[PET-OMat-S (machine-learned potential)] ZrPtSe₂Te₂ [P3m1], arsenic at the selenium position (next to 3 Zr), 1 out of 8 (remark: doubtful: it includes the strain energy of another functional's geometry): energy of substitution = 1.39 eV
[DFT-r2SCAN] Y₂Sb, (001)-oriented film, thickness ~8 Å, Lu replacing the outermost Y atoms: density of electronic states g(E) within roughly 0.2 eV on either side of the Fermi level = 0.756 states/eV per atom
[DFT-PBEsol] FeCo₂Pt [I4̄m2], (100) slab, 7.2 Å thick film: density of electronic states g(E) within roughly 0.2 eV on either side of the Fermi level = 1.089 states/eV per atom, spin polarisation of the electronic states near the Fermi level = -60.78 %, highest spin magnetic moment among all atomic sites = 2.993 Bohr magnetons
[DFT-HSE06] BaMg₄GeSi₂ [P4/mmm]: density of electronic states g(E) within roughly 0.4 eV on either side of the Fermi level = 0.120 states/eV per atom
[r2SCAN+rVV10] MgSiO₃ ilmenite, tellurium at the silicon position, 1 out of 8: computed largest gap near EF = 3.795 eV, computed E_gap (HOMO-LUMO) = 3.795 eV [experimental value: undoped MgSiO3 (enstatite, Pbca): band gap = 8.8 eV (300 K, normal-incidence specular reflectance)]
[DFT-r2SCAN] Al₃NP₂ [P3m1], neutral antisite phosphorus on the aluminum sublattice (site 2 of 6), relative to the pure elements, supercell of 36 atoms: formation energy = 2.53 eV
[DFT-HSE06] cubic Mg₂Ge: computed largest gap near EF = 0.541 eV, computed E_gap (HOMO-LUMO) = 0.541 eV [experimental value: band gap = 0.55 eV (cubic)]
[DFT-HSE06] ZrCoGe [Pnma], (001) slab, 14.3 Å thick film (remark: doubtful: it includes the strain energy of another functional's geometry): surface energy = 2.64 J m⁻²
[HISS] Sr2Bi2O2S3 [C2/m], (010) surface, 7.9 Å film: VBM depth below vacuum = 5.44 eV
[DFT-PBEsol] SrZn₃Ga₂ [P6/mmm], neutral zinc-site vacancy, periodic cell with 36 atoms: density of electronic states g(E) within roughly 0.4 eV on either side of the Fermi level = 0.348 states/eV per atom
[PET-OMat-S (machine-learned potential)] Sr₂Cu₂ZrSe₅ [C2/m], neutral native selenium interstitial, relative to the pure elements, supercell of 30 atoms: formation energy = 1.32 eV
[r2SCAN+D3(BJ)] Ti₂Te₂P [R3̄m]: density of electronic states g(E) within roughly 0.2 eV on either side of the Fermi level = 0.404 states/eV per atom